Simulation summary

Crystal  System  Functional  Remark  Result
amorphous InGaZnO4 (cooled at 270 K/ps)  O atom (bonded to 2 In, 1 Ga and 1 Zn; 3.52 Å from the defect) at an O vacancy (charge 0; the missing O was bonded to 3 In and 1 Ga; nearest metals In at 1.5 Å, In at 2.1 Å, In at 2.4 Å, Ga at 2.8 Å and In at 3.7 Å)  HSE06 on r2SCAN geometries  such values missed their lab check; a learned potential made the glass  ¹⁷O quadrupole coupling C_Q (eQV_zz/h) 5.07 MHz
wurtzite Al0.75Sc0.25N with Si on 6.25% of the cation sites and compensating vacancies on 2.08% of the cation sites  (0001) film at +3% biaxial strain, one quasi-random Al32Sc12Si3N48 cell, single domain  DFT-LDA  not checked against measurements; functionals disagree widely  e33 piezoelectric coefficient 4.15 C m⁻²
[Ru(C3H3O4)(H2O)4]²⁺ in aqueous solution  octahedral, doublet, ligand bound by 2 carboxyl O, protonated at carboxyl O; ligand, in any protonation state: malonate  B3LYP-D4/C-PCM with no outer waters  -  O–H bond length for the most positively charged H 0.974 Å; zero point energy E_ZP 447.8 kJ/mol; number of atoms directly bonded to the ruthenium atom 6
MoO2Cl2 on a Si0.5Ge0.5(100) slab with Si-bound OH and Ge-bound H on each dimer, on alternating sides of the row  non-dissociative adsorption, θ = 0.82 nm⁻²  r2SCAN+rVV10  one random arrangement of the alloy; at best metastable, as a reacted form is lower in r2SCAN+rVV10  substrate deformation energy E_def,sub 0.12 eV; adsorbate preparation energy 0.36 eV; adsorbate-surface interaction energy relative to the deformed fragments -1.41 eV; nonlocal correlation contribution to the adsorption energy (dispersion) -0.34 eV; ΔZPE of adsorption 0.02 eV; maximum adsorbate vibrational wavenumber (harmonic approximation) 1019 1/cm
H-containing amorphous SiBCN (8 at.% H, simulated as Si28B24N54C8H10)  reaction B-N + HF → B-F + H-N of one molecule with one B-N bond, at one 1.45 Å bond picked for a low transition state and for a low product, with the attacked B bonded to 3 N, and the leaving N to 1 H and 2 B at angles of 104° and 118° to the bond  r2SCAN+rVV10  the glass is a bond-switching model; this glass's gap and easiest reactions may be those of defects; the highest of 2 saddles; the attacked bond doesn't fully break  ZPE of the transition state minus that of the free gas and the empty glass 0.04 eV
W(110) (bare) against a-Si3N4 terminated by NH2 at 4.3 per nm² and NH at 4.3 per nm²  initial uptake of Mo(CO)6 after the inhibitor bis(dimethylamino)dimethylsilane (100 Pa; a full layer wherever it stays), precursor partial pressure 10 Pa  transition-state theory on rev-vdW-DF2//r2SCAN+rVV10 (no better than guessing on published processes)  this method missed its lab check on sticking probabilities; first steps on ideal surfaces, not a film's selectivity; one patch of a glass that a learned potential made; the slab has a lower form; this approach missed its lab check on selectivity; uptake on W(110) is rough  base-10 logarithm of the uptake rate on W(110) relative to Si3N4 at 150 °C 5.5; base-10 logarithm of the uptake rate on W(110) relative to Si3N4 at 250 °C 4.1; base-10 logarithm of the uptake rate on W(110) relative to Si3N4 at 350 °C 3.2
aqueous [FeCl4]⁻ ion  tetrahedral, sextet  ωB97M-V/SMD//B3LYP-D4 with no outer waters  -  WBI(Fe–Cl) 0.56
bulk tetragonal (P42/nmc) Hf0.5Zr0.5O2  ordered alloy, clamped to the polar phase's lattice in its (100) plane, pseudocubic indices, fourfold axis in the plane along the polar phase's long axis  LDA on r2SCAN+rVV10 geometries  not checked against measurements  energy relative to the polar phase at that lattice 57 meV per formula unit